1. chalcopyrite MgSiN2 in I-42d: SevenNet-0+D3(BJ) (machine-learned potential) energy per atom referenced to the Pna21 structure 29.90 meV atom⁻¹
2. ZnSiN2 in P21/c: DFT-PBE energy per atom referenced to the Pna21 structure 89.40 meV atom⁻¹
3. zinc germanium nitride in No. 156: DFT-PBEsol energy per atom referenced to the Pna21 structure 192.8 meV atom⁻¹
4. scandium oxide in No. 12: MACE-MPA-0 (machine-learned potential) energy per atom referenced to the Pna21 structure -1.49 meV atom⁻¹
5. γ-zinc chloride: DFT (LDA) energy per atom referenced to the Pna21 structure -5.41 meV atom⁻¹
6. stishovite (SiO2) in P42/mnm: DFT-PBEsol energy per atom referenced to the Pna21 structure 61.95 meV atom⁻¹
7. alumina in No. 160: PBE+D3 (remark: doubtful: it includes the strain energy of another functional's geometry) energy per atom referenced to the Pna21 structure 75.52 meV atom⁻¹
8. magnesium germanium nitride in No. 166: DFT (LDA) (remark: doubtful: it includes the strain energy of another functional's geometry) energy per atom referenced to the Pna21 structure 171.8 meV atom⁻¹
9. α-NaFeO2-type LiInSe2 in R-3m: PET-OMAD-S (machine-learned potential) energy per atom referenced to the Pna21 structure 27.33 meV atom⁻¹
10. chalcopyrite MgSiP2 in I-42d: PET-OMAD-S (machine-learned potential) energy per atom referenced to the Pna21 structure -1.09 meV atom⁻¹